DFT results

[DFT (r2SCAN)] interstitial N at the coincidence interface of C54 TiSi2(001) with Si-terminated 3C-SiC(111), one solute atom per 0.59 nm², matched at 3:7 surface cells, rotated by 10.7°, SiC strained by 1.6% and 1%, with a the shortest axis and c the longest (remark: not checked against measurements; an idealized interface, with no sites tried inside the SiC): free-surface segregation energy from an interstitial site in bulk TiSi2 (negative if bound) (solute on the TiSi2 fracture surface) = -2.26 eV